Formula; Case; Functional; Remark; Result
(101)-oriented α-cristobalite SiO2 with single ≡Si–OH groups at a surface concentration of 4.9 nm⁻²; reaction aniline → NHPh* + H* (by N-H scission, opening one of the surface's Si-O bonds), supercell area of 1.63 nm²; optB88-vdW//r²SCAN+rVV10; r2SCAN+rVV10 missed its lab check on barriers; "activation barrier (from the adsorbed state) 2.13 eV; transition-state energy (relative to the separated reactants) 1.19 eV"
bare W(110); "reaction NMe3 → C3H8N* + H* (by C-H scission; NMe3 = trimethylamine), 1.13 nm² cell"; optB88-vdW//r²SCAN+rVV10; r2SCAN+rVV10 missed its lab check on barriers; "activation barrier (from the adsorbed state) 0.66 eV; transition-state energy (relative to the separated reactants) -0.60 eV"
Ru(0001), with a full layer of H in fcc hollows; reaction BuSH → SH* + C4H9* (BuSH = butanethiol), 1.01 nm² cell; RPBE//r²SCAN+rVV10; r2SCAN+rVV10 missed its lab check on barriers; "activation barrier (from the adsorbed state) 1.77 eV; transition-state energy (relative to the separated reactants) 2.18 eV"
dimerized Si(100)-(2×1) surface saturated with one H atom per dimer atom; reaction aniline → NHPh* + H* (by N-H scission, opening one of the surface's Si-Si bonds), supercell area of 1.18 nm²; ωB97M-V//r²SCAN+rVV10; "r2SCAN+rVV10 missed its lab check on barriers; the saddle covers only part of the step"; "activation barrier (from the adsorbed state) 1.05 eV; transition-state energy (relative to the separated reactants) 0.59 eV"
dimerized Ge(100)-(2×1) with one terminal Ge-H bond per dimer atom; etch step (*Ge)2(*GeH)GeH + HF(g) + H2O(g) → (*Ge)2GeHF + *GeH2 + H2O(g) (HF breaking the Ge-Ge dimer bond, with H2O as the proton's relay), in-plane cell area of 1.28 nm²; HSE06-D3(BJ)//r²SCAN+rVV10; r2SCAN+rVV10 missed its lab check on barriers; "activation barrier (from the adsorbed state) 1.58 eV; transition-state energy (relative to the separated reactants) 0.86 eV; reverse barrier (from the adsorbed products) 1.40 eV"
amorphous Al2O3 with 7.2 OH per nm²; "reaction [C4H9O3P]H* + Mo(NtBu)2(NMe2)2 → [C4H9O3P]Mo(NtBu)2(NMe2)* + HNMe2 (Mo(NtBu)2(NMe2)2 = bis(tert-butylimido)bis(dimethylamido)molybdenum) at a full inhibitor layer of butylphosphonic acid (bound by BuPO3H2 + OH* → PC4H10O3* + H2O; 5.4 per nm²), 1.11 nm² cell"; rev-vdW-DF2//r²SCAN+rVV10; "not checked against measurements; crowded by its periodic images; one patch of a glass that a learned potential made; the reference layer relaxed to a lower form; the slab has a lower form"; activation barrier (from the adsorbed state) 1.19 eV
amorphous HfO2 with 6.7 OH per nm², carrying the product of O-H* + RuO4 → O-RuO3(OH)*; reaction RuO3(OH)* + H2 → RuHO2(OH)2*, supercell area of 1.19 nm²; r²SCAN+rVV10; "not checked against measurements; its electronic state is in doubt; one patch of a glass that a learned potential made; other bonds change too"; "activation barrier (from the adsorbed state) 1.90 eV; transition-state energy (relative to the separated reactants) 1.78 eV"
Mo(110) (clean surface); "reaction HfCp(NMe2)3 → C11H22HfN3* + H* (by C-H scission; HfCp(NMe2)3 = (cyclopentadienyl)tris(dimethylamido)hafnium), supercell area of 1.12 nm²"; optB88-vdW//r²SCAN+rVV10; "r2SCAN+rVV10 missed its lab check on barriers; crowded by its periodic images"; "activation barrier (from the adsorbed state) 0.45 eV; transition-state energy (relative to the separated reactants) -2.43 eV"
amorphous TiO2 with 4.1 OH per nm², carrying the product of O-H* + MoO2Cl2 → O-MoO2Cl* + HCl; reaction MoO2Cl* + H2 → MoHO2* + HCl, 1.46 nm² cell; HSE06-D3(BJ)//r²SCAN+rVV10; "not checked against measurements; one patch of a glass that a learned potential made; the precursor's own reaction is doubtful"; "activation barrier (from the adsorbed state) 1.36 eV; transition-state energy (relative to the separated reactants) 1.29 eV; reaction energy (from the separated reactants to the adsorbed products) 0.60 eV; reaction energy (from the separated reactants to the separated products) 1.02 eV; desorption energy of the gaseous product 0.42 eV"
beta-Si3N4 (0001) surface bearing 6.0 NH2 and 6.0 NH per nm²; "etch step (*N)2SiF2 + H(g) → (*N)SiF2• + *NH (H• breaking the Si-N back bond, from the N side; once the site has reacted with 1 HF; the site also has a dative bond to *NH2), cell area 1.50 nm²"; rev-vdW-DF2//r²SCAN+rVV10; "r2SCAN+rVV10 missed its lab check on barriers; semilocal DFT tends to lower or remove radicals' barriers"; "activation barrier (from the adsorbed state) 0.35 eV; transition-state energy (relative to the separated reactants) 0.25 eV; overall barrier (largest rise from any state to a later one) 0.35 eV"
2×1 reconstruction of the clean Si(001) surface; "reaction Ge2H6(g) → Ge2H5* + H* (dissociative adsorption; Ge2H5 goes to the Ge atom and H to the Si atom) at neighbouring atoms of two dimers in one row (bare Si and bare Ge), surface supercell of 2.36 nm²"; r²SCAN+rVV10; this method missed its lab check on barriers; "activation barrier (from the adsorbed state) 0.26 eV; transition-state energy (relative to the separated reactants) -0.44 eV; reverse barrier 1.69 eV; overall barrier (largest rise from any state to a later one) 0.26 eV"
Co(0001) (clean surface); "reaction C2H3O2* → C2H3O* + O* at a full inhibitor layer of acetic acid (bound by AcOH → C2H3O2* + ½ H2; 6.8 per nm²), supercell area of 1.47 nm²"; r²SCAN+rVV10; "this method missed its lab check on layers' densities and losses; other bonds change too"; activation barrier 1.26 eV
otherwise H-covered 4H-SiC(000-1) with bilayer steps; reaction Cl* + H* → HCl(g) (recombinative desorption) at two neighbouring atoms of a step's edge (Si-Cl and Si-H), 2.62 nm² cell; RPBE//r²SCAN+rVV10; "r2SCAN+rVV10 missed its lab check on barriers; a spin crossing wasn't calculated; no saddle was found"; activation barrier 3.45 eV
HfAl2O5 with an amorphous structure; reaction Al-O + NH3 → Al-NH2 + H-O of one molecule with one Al-O bond, single typical site: bond length 1.85 Å, Al under attack with 5 O neighbors, departing O with 3 Al neighbors and angles to the bond of 100° and 131°; r²SCAN+rVV10; "barely checked against measurements; a learned potential made the glass; other bonds change too; probably about 0.2 eV too low, to judge by coupled cluster on molecules; the search is unsure in glasses with a metal; includes the molecule's move from another atom, where it may react more easily"; activation barrier (from the molecule's lowest state beside the bond) 1.83 eV
hydroxylated hexagonal La2O3(0001) surface with 10.0 OH/nm²; "reaction O-H* + O-HfCl3* → (O)2HfCl2* + HCl (later ligand exchange; following O-H* + HfCl4 → O-HfCl3* + HCl; the grafted Hf is bonded to one O and two OH of the surface), surface supercell of 1.20 nm²"; HSE06-D3(BJ)//r²SCAN+rVV10; "r2SCAN+rVV10 missed its lab check on barriers; a lower path may exist; the saddle may be that of another motion"; "activation barrier 1.81 eV; reverse barrier (from the adsorbed products) 0.12 eV; overall barrier (largest rise from any state to a later one, desorption included) 2.15 eV"